Computed values

We ran RPBE on P diffusion along the Cu(111)/Si-terminated 3C-SiC(111) coincidence interface (matched at 13:9 surface cells, rotated by 13.9°, SiC strained by -1.4% and -1.4%) (remark: the same calculation in r2SCAN missed its lab check; an idealized interface) and found that its [-101] diffusion activation energy, migration plus any defect formation is 1.94 eV and its [1-21] diffusion activation energy, migration plus any defect formation is 1.94 eV.
When Cu diffusion along the coincidence interface of Ru(0001) with Si-terminated 3C-SiC(111) (matched at 4:3 surface cells, rotated by 30°, SiC strained by 1.4% and 1.4%) is calculated with RPBE (remark: the same calculation in r2SCAN missed its lab check; an idealized interface; metastable, as the host can rebuild around the defect), the [2-1-10] diffusion activation energy, migration plus any defect formation is 3.19 eV, the [01-10] diffusion activation energy, migration plus any defect formation is 3.19 eV, the minimum activation energy over directions, referenced to bulk diffusion is -1.24 eV and the Ea,gb(min) − Ea,bulk + ΔE_seg is -1.93 eV.
When diffusion of B along a Σ9 (114)[1-10] symmetrical tilt grain boundary in body-centred cubic W is calculated with r2SCAN meta-GGA (remark: this method missed its lab check), the [1-10] diffusion activation energy, migration plus any defect formation is 2.18 eV, the [22-1] diffusion activation energy, migration plus any defect formation is 4.43 eV, the minimum activation energy over directions, referenced to bulk diffusion is 0.48 eV and the Ea,gb(min) − Ea,bulk + ΔE_seg is -3.74 eV.
We ran DFT (PBEsol) on Zn migration along the N-terminated Rh(111)/TiN(111) coincidence interface (matched at 16:13 surface cells, rotated by 13.9°, TiN strained by -0.4% and -0.4%) (remark: the same calculation in r2SCAN missed its lab check; an idealized interface) and found that its [-101] diffusion activation energy, migration plus any defect formation is 2.66 eV, its [1-21] diffusion activation energy, migration plus any defect formation is 2.66 eV, its minimum activation energy over directions, referenced to bulk diffusion is -1.16 eV and its Ea,gb(min) − Ea,bulk + ΔE_seg is -1.53 eV.
When F diffusion along the Σ17 (530)[001] symmetric tilt grain boundary in bcc Mo is calculated with RPBE (remark: the same calculation in r2SCAN missed its lab check), the [001] diffusion activation energy, migration plus any defect formation is 0.75 eV, the [3-50] diffusion activation energy, migration plus any defect formation is 1.46 eV, the minimum activation energy over directions, referenced to bulk diffusion is 0.04 eV and the Ea,gb(min) − Ea,bulk + ΔE_seg is -2.11 eV.
When Ti diffusion along the coincidence interface of Ir(111) with Ti-terminated TiN(111) (matched at 16:13 surface cells, rotated by 13.9°, TiN strained by 0.8% and 0.8%) is calculated with RPBE (remark: the same calculation in r2SCAN missed its lab check; an idealized interface; metastable, as the host can rebuild around the defect), the [-101] diffusion activation energy, migration plus any defect formation is 3.60 eV, the [1-21] diffusion activation energy, migration plus any defect formation is 3.60 eV, the minimum activation energy over directions, referenced to bulk diffusion is -0.55 eV and the Ea,gb(min) − Ea,bulk + ΔE_seg is -0.41 eV.
We ran RPBE on Si diffusion along the coincidence-site-lattice interface between Rh(111) and O-terminated α-quartz SiO₂(0001) (matched at 13:4 surface cells, rotated by 13.9°, SiO2 strained by -1.5% and -1.5%) (remark: the same calculation in r2SCAN missed its lab check; an idealized interface; metastable, as the host can rebuild around the defect; may depend on the cell's width) and found that its [-101] diffusion activation energy, migration plus any defect formation is 3.25 eV, its [1-21] diffusion activation energy, migration plus any defect formation is 3.25 eV, its minimum activation energy over directions, referenced to bulk diffusion is 0.63 eV and its Ea,gb(min) − Ea,bulk + ΔE_seg is -2.51 eV.
We ran DFT (PBEsol) on Cu diffusion along the coincidence interface of Ru(0001) with N-terminated WC-type TaN(0001) (matched at 16:13 surface cells, rotated by 13.9°, TaN strained by 2.2% and 2.2%) (remark: the same calculation in r2SCAN missed its lab check; an idealized interface; not relaxed in its magnetic state) and found that its [2-1-10] diffusion activation energy, migration plus any defect formation is 2.96 eV, its [01-10] diffusion activation energy, migration plus any defect formation is 2.96 eV, its minimum activation energy over directions, referenced to bulk diffusion is -2.06 eV and its Ea,gb(min) − Ea,bulk + ΔE_seg is -2.92 eV.
When Cu diffusion along the Σ7 (21-30)[0001] symmetric tilt grain boundary in hcp Ru is calculated with r2SCAN meta-GGA (remark: this method missed its lab check), the [0001] diffusion activation energy, migration plus any defect formation is 2.21 eV and the [4-510] diffusion activation energy, migration plus any defect formation is 3.27 eV.
When interfacial diffusion of Mn at the Cu(111)/Mo(110) coincidence interface (matched at 10:8 surface cells, rotated by 5.3°, Mo strained by 0.3% and -1.7%) is calculated with RPBE (remark: the same calculation in r2SCAN missed its lab check; an idealized interface), the [-101] diffusion activation energy, migration plus any defect formation is 1.61 eV, the [1-21] diffusion activation energy, migration plus any defect formation is 1.61 eV, the minimum activation energy over directions, referenced to bulk diffusion is -0.04 eV and the Ea,gb(min) − Ea,bulk + ΔE_seg is -0.30 eV.
When boron interfacial diffusion at the coincidence-lattice interface of Cu(111) against Si₃N₄(0001) in its β phase (matched at 9:1 surface cells, rotated by 0°, Si3N4 strained by -0.3% and -0.3%) is calculated with RPBE (remark: the same calculation in r2SCAN missed its lab check; an idealized interface; a path might leave an antisite behind), the [-101] diffusion activation energy, migration plus any defect formation is 0.99 eV, the [1-21] diffusion activation energy, migration plus any defect formation is 0.99 eV, the minimum activation energy over directions, referenced to bulk diffusion is 0.11 eV and the Ea,gb(min) − Ea,bulk + ΔE_seg is -0.78 eV.
When Ru diffusion in bulk fcc Ir is calculated with r2SCAN meta-GGA (remark: this method missed its lab check; not relaxed in its magnetic state), the Q = E_f + Em (E_f = 0 if no defect must form) is 4.42 eV.